First-principles data

We ran DFT-r2SCAN on tellurium occupying the arsenic site at the boundary between the AlAs layer and the underlying GaAs(001) (1.56×10¹⁴ cm⁻²) and found that its segregation energy (from the interior of GaAs) is 0.03 eV, its segregation energy (from the interior of AlAs) is -0.03 eV and its partition energy (inside AlAs less inside GaAs) is 0.06 eV.